Calculated properties

Calculations on holes in LaBiF6 (Amm2) with r²SCAN + SOC yield a thermoelectric power at 900 K and a carrier density of 1e+18 cm⁻³ of 810 μV K⁻¹, a thermoelectric power at 900 K and a carrier density of 1e+19 cm⁻³ of 612 μV K⁻¹, a thermoelectric power at 900 K and a carrier density of 1e+20 cm⁻³ of 413 μV K⁻¹ and a thermoelectric power at 900 K and a carrier density of 1e+21 cm⁻³ of 214 μV K⁻¹. With r²SCAN + SOC, we obtain for electrons in Zn4TeSe3 (P-43m) a thermoelectric power at 900 K and a carrier density of 1e+18 cm⁻³ of -386 μV K⁻¹, a thermoelectric power at 900 K and a carrier density of 1e+19 cm⁻³ of -200 μV K⁻¹ and a thermoelectric power at 900 K and a carrier density of 1e+20 cm⁻³ of -72 μV K⁻¹. Calculations on n-type carriers in Y2BaO4 (#63) with HSE06 + SOC yield a thermoelectric power at 900 K and a carrier density of 1e+18 cm⁻³ of -580 μV K⁻¹, a thermoelectric power at 900 K and a carrier density of 1e+19 cm⁻³ of -382 μV K⁻¹ and a thermoelectric power at 900 K and a carrier density of 1e+20 cm⁻³ of -194 μV K⁻¹. Calculations on holes in C4H6O6Zn (#14) with r²SCAN + SOC yield a thermoelectric power at 900 K and a carrier density of 1e+18 cm⁻³ of 864 μV K⁻¹, a thermoelectric power at 900 K and a carrier density of 1e+19 cm⁻³ of 665 μV K⁻¹, a thermoelectric power at 900 K and a carrier density of 1e+20 cm⁻³ of 466 μV K⁻¹ and a thermoelectric power at 900 K and a carrier density of 1e+21 cm⁻³ of 266 μV K⁻¹. With r²SCAN + SOC, we obtain for n-type carriers in PdHg2Tl2Cl8 (#12) a thermoelectric power at 900 K and a carrier density of 1e+18 cm⁻³ of -744 μV K⁻¹, a thermoelectric power at 900 K and a carrier density of 1e+19 cm⁻³ of -545 μV K⁻¹, a thermoelectric power at 900 K and a carrier density of 1e+20 cm⁻³ of -346 μV K⁻¹ and a thermoelectric power at 900 K and a carrier density of 1e+21 cm⁻³ of -136 μV K⁻¹. With HSE06 + SOC, we obtain for electrons in Sr6GeO8 (Fm-3m) a thermoelectric power at 900 K and a carrier density of 1e+18 cm⁻³ of -522 μV K⁻¹, a thermoelectric power at 900 K and a carrier density of 1e+19 cm⁻³ of -326 μV K⁻¹ and a thermoelectric power at 900 K and a carrier density of 1e+20 cm⁻³ of -147 μV K⁻¹. With r²SCAN + SOC, we obtain for electrons in LuNbO4 (C2/m) a thermoelectric power at 900 K and a carrier density of 1e+18 cm⁻³ of -683 μV K⁻¹, a thermoelectric power at 900 K and a carrier density of 1e+19 cm⁻³ of -485 μV K⁻¹, a thermoelectric power at 900 K and a carrier density of 1e+20 cm⁻³ of -289 μV K⁻¹ and a thermoelectric power at 900 K and a carrier density of 1e+21 cm⁻³ of -110 μV K⁻¹. With HSE06 + SOC, we obtain for holes in NbLi3O4 (#13) a thermoelectric power at 900 K and a carrier density of 1e+18 cm⁻³ of 861 μV K⁻¹, a thermoelectric power at 900 K and a carrier density of 1e+19 cm⁻³ of 663 μV K⁻¹, a thermoelectric power at 900 K and a carrier density of 1e+20 cm⁻³ of 465 μV K⁻¹ and a thermoelectric power at 900 K and a carrier density of 1e+21 cm⁻³ of 271 μV K⁻¹. Calculations on holes in hexagonal GeSb4Te7 (P-3m1) with HSE06 + SOC yield a thermoelectric power at 900 K and a carrier density of 1e+18 cm⁻³ of 71 μV K⁻¹, a thermoelectric power at 900 K and a carrier density of 1e+19 cm⁻³ of 165 μV K⁻¹, a thermoelectric power at 900 K and a carrier density of 1e+20 cm⁻³ of 192 μV K⁻¹ and a thermoelectric power at 900 K and a carrier density of 1e+21 cm⁻³ of 62 μV K⁻¹. Calculations on n-type carriers in AsPO4 (#62) with r²SCAN + SOC yield a thermoelectric power at 900 K and a carrier density of 1e+18 cm⁻³ of -765 μV K⁻¹, a thermoelectric power at 900 K and a carrier density of 1e+19 cm⁻³ of -567 μV K⁻¹, a thermoelectric power at 900 K and a carrier density of 1e+20 cm⁻³ of -369 μV K⁻¹ and a thermoelectric power at 900 K and a carrier density of 1e+21 cm⁻³ of -174 μV K⁻¹. With r²SCAN + SOC, we obtain for electrons in Cd2SnO4 (Pbam) a thermoelectric power at 900 K and a carrier density of 1e+18 cm⁻³ of -420 μV K⁻¹, a thermoelectric power at 900 K and a carrier density of 1e+19 cm⁻³ of -231 μV K⁻¹ and a thermoelectric power at 900 K and a carrier density of 1e+20 cm⁻³ of -83 μV K⁻¹. With HSE06 + SOC, we obtain for holes in CdN4H10S2O8 (#2) a thermoelectric power at 900 K and a carrier density of 1e+18 cm⁻³ of 787 μV K⁻¹, a thermoelectric power at 900 K and a carrier density of 1e+19 cm⁻³ of 588 μV K⁻¹, a thermoelectric power at 900 K and a carrier density of 1e+20 cm⁻³ of 390 μV K⁻¹ and a thermoelectric power at 900 K and a carrier density of 1e+21 cm⁻³ of 194 μV K⁻¹.